DFT results

Within ωB97X-D3(BJ), gaseous WCp2⁺ (quartet, cation of: bis(cyclopentadienyl)tungsten) is found to have a W–C interatomic distance (central atom to ligand) of 2.321 Å and a Cnt–W–Cnt angle (Cnt = cyclopentadienyl centroid) of 180 degrees. Within ωB97X-D3(BJ), the gas-phase ligand exchange WH2Cp2 + AlH3 → WH3Cp + AlH2Cp is found to have a d(W-C) for the reacting bond of reactant 1 of 2.22 Å, a MBO of the reacting W–C bond in reactant 1 of 2.46, a Hirshfeld stockholder charge of the first reactant's tungsten atom of 0.17 e, a r(Al-H) for the reacting bond of reactant 2 of 1.59 Å, a BO_Mayer(Al–H) of the reacting bond in reactant 2 of 0.95 and a Hirshfeld charge on Al in the second reactant of 0.49 e. Within ωB97X-D3(BJ), gaseous W(vinyl)F5⁻ (doublet, anion of: pentafluoro(vinyl)tungsten) is found to have a W–C interatomic distance (central atom to ligand) of 2.137 Å, a shortest central atom–ligand distance d(W–F) of 1.865 Å, a longest centre–ligand distance r_max(W–F) of 1.961 Å, a minimum C-W-F angle of 85 degrees, a largest C–W–F bond angle of 173 degrees and a smallest fluorine–tungsten–fluorine angle of 88 degrees. Within ωB97X-D3(BJ), gaseous WMe (name: methyltungsten) is found to have a d(W–C) of 2.123 Å. gaseous WMe3⁻ (triplet, anion of: trimethyltungsten) was studied in ωB97X-D3(BJ), where its W–C interatomic distance (central atom to ligand) equals 2.128 Å and its C–W–C angle equals 117 degrees. Within ωB97X-D3(BJ), gaseous W(CO)(NH3)⁻ (quartet, anion of: ammine(carbonyl)tungsten) is found to have a d(W–C) of 1.944 Å, a d(W–N) of 2.276 Å and a C–W–N angle of 179 degrees. Within ωB97X-D3(BJ), the homogeneous gas reaction in which WO2Cl2 and Zn(C2H5)2 swap ligands to yield WO2(C2H5)Cl and Zn(C2H5)Cl is found to have a newly formed W–C bond distance in product 1 of 2.10 Å, a MBO of the newly formed W–C bond in product 1 of 1.02, a q_Hirshfeld(W) in product 1 of 0.78 e, a d(Zn–Cl) of the new bond in the second product of 2.11 Å, a Mayer bond order of the new Zn-Cl bond in the second product of 1.02 and a Hirshfeld atomic charge of Zn in the second reaction product of 0.50 e. the gas-phase ligand exchange WH2Cp2 + Zn(C2H5)2 → WH(C2H5)Cp2 + ZnH(C2H5) was studied in ωB97X-D3(BJ), where its newly formed W–C bond distance in product 1 equals 2.24 Å, its MBO of the newly formed W–C bond in product 1 equals 0.96, its q_Hirshfeld(W) in product 1 equals 0.26 e, its d(Zn–H) of the new bond in the second product equals 1.54 Å, its Mayer bond order of the new Zn-H bond in the second product equals 0.94 and its Hirshfeld atomic charge of Zn in the second reaction product equals 0.41 e. Within ωB97X-D3(BJ), the gas-phase protolysis WH2Cp2 + HCl → WH2CpCl + CpH is found to have a d(W-C) for the reacting bond of reactant 1 of 2.22 Å, a MBO of the reacting W–C bond in reactant 1 of 2.46, a Hirshfeld stockholder charge of the first reactant's tungsten atom of 0.17 e, a r(H-Cl) for the reacting bond of reactant 2 of 1.28 Å and a BO_Mayer(H–Cl) of the reacting bond in reactant 2 of 0.99. the transition state of the gas-phase ligand exchange WH2Cp2 + AlH3 → WH3Cp + AlH2Cp (step 1 of 2 along the triplet reaction coordinate) was studied in ωB97X-D3(BJ), where its tungsten–carbon distance for the bond that the reaction cleaves equals 2.22 Å, its tungsten-carbon bond order from Mayer analysis for the bond that the reaction breaks equals 1.48, its aluminum–hydrogen distance for the bond that the reaction cleaves equals 1.76 Å, its aluminum-hydrogen bond order from Mayer analysis for the bond that the reaction breaks equals 0.45, its W–H distance (bond formed in the reaction) equals 1.80 Å and its Mayer bond index of the W-H bond that the reaction creates equals 0.52.